{"formula": "hydroxylated α-cristobalite SiO2(101) with 4.9 single silanols per nm²", "case": "reaction Hf-O-H* + InMe3 → Hf-O-InMe2* + CH4 (next cycle's ligand exchange; following O-H* + HfCl4 → O-HfCl3* + HCl and then O-HfCl3* + H2O → O-HfCl2(OH)* + HCl and then O-HfCl2(OH)* + H2O → O-HfCl(OH)2* + HCl and then O-HfCl(OH)2* + H2O → O-Hf(OH)3* + HCl; the grafted Hf is bonded to one O and one OH of the surface), surface cell area 1.63 nm²", "xc": "HSE06-D3(BJ)//r²SCAN+rVV10", "remark": "r2SCAN+rVV10 missed its lab check on barriers", "forward reaction barrier from the adsorbed state [eV]": 0.70, "saddle-point energy relative to the separated reactants [eV]": -0.22, "reverse activation energy from the adsorbed products [eV]": 1.38, "overall energy barrier including desorption (largest rise from any state to a later one) [eV]": 0.70}
{"formula": "elementary step CHC(O)CHCO* + * → CC(O)CHCO* + H* on Ru(10-11)", "xc": "harmonic transition-state theory on r²SCAN+rVV10//rev-vdW-DF2", "remark": "the same calculation in rev-vdW-DF2 missed its lab check on barriers", "lg(k_fwd/s⁻¹) at 200 °C": 9.4, "lg(k_fwd/s⁻¹) at 300 °C": 10.1, "lg(k_fwd/s⁻¹) at 400 °C": 10.7, "log10 k_b (s⁻¹ per site, unit coverages) at 300 °C": 4.7}